Crystal  Case  Functional  Shortest Al-Cu distance (adsorbate Al, surface Cu) [Å]  Nearest-neighbor distance from adsorbate Al to surface Al [Å]  Shortest O-Al distance (adsorbate O, surface Al) [Å]  Longest C–C bond in the adsorbed species [Å]  Al–O bond length in the adsorbate [Å]  C–O bond length in the adsorbate [Å]
Al(dmap)Cl adsorbed on Al/Cu-terminated θ-CuAl2(101)  dmap: 1-dimethylamino-2-propoxide  rev-vdW-DF2  2.33  2.87  1.89  1.54  1.88  1.45